Simulation summary

TiCrIrZn (space group F-43m) by HSE06 → N(E) within ~0.2 eV of EF 0.035 states/eV per atom, near-EF spin polarization 99.84 %, largest single-site spin moment (m_max) 3.400 Bohr magnetons
Cu2ZnSnSeTe3 (space group Cm) by HSE06 (remark: doubtful: it includes the strain energy of another functional's geometry) → heat of formation -0.38 eV per atom
MgCo6P4 (space group P-6m2), Sb substituting for P (9-fold site), 1 in 12 by r²SCAN+SOC → N(E) within ~0.4 eV of EF 0.588 states/eV per atom
(111)-oriented PdZn3 surface (space group Pm-3m), 8.8 Å thick layer by OFR2 → surface energy per unit area 1.05 J m-2
Pd3NiSe8 (space group C2/m), sheet, number of layers: 1 by MACE-MPA-0 (machine-learned potential) (remark: doubtful: it includes the strain energy of another functional's geometry) → heat of formation -0.22 eV per atom
Zr5CN4 (space group Immm), neutral boron interstitial (B_i), supercell of 30 atoms by r2SCAN → largest displacement magnitude among host-lattice atoms 0.367 Å
Be2Cd2Zn3S7 (space group Cm), neutral Zn-on-Be antisite (site 1 of 2), 42-atom cell, from the pure elements by HSE06 (remark: doubtful: it includes the strain energy of another functional's geometry) → defect formation energy 0.26 eV
Ge2ZrF8 (space group C2/m), sheet, number of layers: 1 by rVV10 → heat of formation -2.89 eV per atom
Al2SnI4Br2 (space group P1) by SOGGA11 (remark: doubtful: it includes the strain energy of another functional's geometry) → mixing enthalpy with respect to R3 Al2SnI6 and R3 Al2SnBr6 3.060 meV per atom
Hf2ZrGeO8 (space group I-42m), neutral missing oxygen atom (V_O) (3-fold site), supercell of 24 atoms by r2SCAN → average displacement of first-nearest-neighbor atoms away from the defect site -0.042 Å, largest displacement magnitude among host-lattice atoms 0.137 Å
Zr4Ag3AuZn8 (space group Imm2) by SG4 → N(E) within ~0.4 eV of EF 0.504 states/eV per atom
Y4SiPTe2 (space group P2/m) by r²SCAN+SOC → N(E) within ~0.4 eV of EF 0.275 states/eV per atom
BaHfP2 (space group R-3m) by r2SCAN → calculated bandgap 0.00 eV
ordered FeS0.5Se0.5 (space group P4mm), neutral missing selenium atom (V_Se), relative to the pure elements, supercell of 32 atoms by SevenNet-l3i5 (machine-learned potential) (remark: doubtful: it includes the strain energy of another functional's geometry) → defect formation energy 2.56 eV
Ta4Nb3 (space group R-3m), (0001) surface, 19.8 Å film by HSE06 → N(E) within ~0.2 eV of EF 1.006 states/eV per atom
Rb2MgMnF6 (space group P4/mmm), neutral missing rubidium atom (V_Rb), supercell of 30 atoms by r²SCAN+rVV10 (remark: not the ground state) → total spin moment per cell 14 Bohr magnetons, largest single-site spin moment (m_max) 4.236 Bohr magnetons